Simulation summary

crystal	space group	functional	result
CsPrW2O8 (cesium praseodymium tungsten oxide)	C2/c, no. 15	r2SCAN	effective electron mass at 6° to the a* axis 2.7 m_e; electron effective mass me* at 6° from c 3.1 m_e; electron effective mass along b 12 m_e
TiMn2GaC2	P63/mmc	r2SCAN	logarithmic derivative of the magnetic moment with respect to volume 1.70; bulk modulus −V(∂P/∂V) 168 GPa
erbium tantalate (ErTaO4)	C2/c, no. 15	r2SCAN	C46 -6.5 GPa
Lu2ZnO4 (lutetium zinc oxide)	C2/m, no. 12	r2SCAN shifted to the HSE06 gap	n∞ 1.93; high-frequency dielectric constant 3.74; n at 589 nm 1.96; long-wavelength birefringence 0.038; optical birefringence at 589 nm 0.040; Abbe number Vd 43
Sc2ZrOs3Si3 (scandium zirconium osmium silicide)	Amm2, no. 38	r2SCAN	mean Bader atomic volume of scandium 9.7 Å^3; mean Bader atomic volume of zirconium 12.5 Å^3; mean Bader atomic volume of osmium 21.2 Å^3; mean Bader atomic volume of silicon 14.8 Å^3
stillwellite-(Ce) (CeSiBO5)	-	r2SCAN+U	separation of the two highest valence bands in the VBM spin channel 0.00 eV; E_VBM − E_VBM(opposite spin) 2.23 eV
MoRuB (molybdenum ruthenium boride)	Pnma, no. 62	r2SCAN	real part of the dielectric function at 633 nm 14; ε″(633 nm) 34
Sr2IrN	P4/mmm	r2SCAN+rVV10	Fermi-level density of states g(EF) in the presence of SOC 0.53 per eV per atom
Ag4CuSe4 (silver copper selenide)	P1, no. 1	r2SCAN+rVV10	PDOS(EF) of silver 4d orbitals per eV per atom of Ag 0.097; PDOS(EF) of copper 3d orbitals per eV per atom of Cu 0.30; PDOS(EF) of selenium 4p orbitals per eV per atom of Se 0.45
Y-Zn-Al compound YZn17Al	R3m, no. 160	r2SCAN	avg. Bader charge (Y) 1.58 e; avg. Bader charge (Zn) -0.12 e; avg. Bader charge (Al) 0.53 e
CaFe4Ge6 (calcium iron germanide)	I-42m, no. 121	r2SCAN	avg. Bader charge (Ca) 1.37 e; avg. Bader charge (Fe) -0.05 e; avg. Bader charge (Ge) -0.19 e
V-Co-Zn compound VCo3Zn2	Cmmm, no. 65	r2SCAN	resistivity × MFP, worst axis 49.9 ×10⁻¹⁶ Ω m²
K6(SeO5)(SeO4)	P41212	r2SCAN shifted to the HSE06 gap	ordinary index no at 589 nm (E ⊥ c) 1.64; n (E ∥ c, λ = 589 nm) 1.65
Ca-Cu-Zn compound Ca2CuZn	R3m, no. 160	r2SCAN+rVV10	resistivity × MFP, worst axis 15.9 ×10⁻¹⁶ Ω m²
CrRuRhSi	F-43m	r2SCAN	E_f -0.48 eV per atom
NiAlIO6	P42nm	r2SCAN shifted to the HSE06 gap	ordinary index no at 589 nm (E ⊥ c) 2.04; n (E ∥ c, λ = 589 nm) 2.12
Y2Au6In	C2/m	r2SCAN	mean Bader atomic volume of yttrium 14.0 Å^3; mean Bader atomic volume of gold 22.8 Å^3; mean Bader atomic volume of indium 18.2 Å^3
Zr3Pd3Sb4 (zirconium palladium antimonide)	I-43d, no. 220	r2SCAN	nearest-neighbour Pd–Sb distance 2.66 Å; nearest-neighbour Zr–Pd distance 2.88 Å
Sr-Ir-Al compound SrIrAl6	P4/mmm, no. 123	r2SCAN	E_f -0.47 eV per atom
Ba-Pd-Cu compound BaPd2Cu3	P6/mmm, no. 191	r2SCAN	electron occupation of the 5p subshell per barium atom 6.0; EF-referenced center of mass of the occupied Ba 5p partial DOS -13.23 eV; electron occupation of the 4d subshell per palladium atom 9.6; EF-referenced center of mass of the occupied Pd 4d partial DOS -2.73 eV; electron occupation of the 3d subshell per copper atom 9.8; EF-referenced center of mass of the occupied Cu 3d partial DOS -2.58 eV
C4H2ClN3O2	Pna2_1, no. 33	HSE06	calculated lowest direct bandgap 4.03 eV; calculated band gap with SOC 3.97 eV
Fe2NbV3(PO4)6	P1, no. 1	r2SCAN+U	electron occupation of the 3p subshell per phosphorus atom 1.0; DOS-weighted average of E − E_VBM over occupied P 3p states -6.91 eV; electron occupation of the 2p subshell per oxygen atom 5.0; DOS-weighted average of E − E_VBM over occupied O 2p states -4.75 eV
GaTa4Se8 (gallium tantalum selenide)	F-43m, no. 216	r2SCAN	real part of the dielectric function at 633 nm 11; ε″(633 nm) 9.1
cesium tetrachlorochromate(II) (Cs2CrCl4)	I4/mmm, no. 139	HSE06	calculated lowest direct bandgap 2.19 eV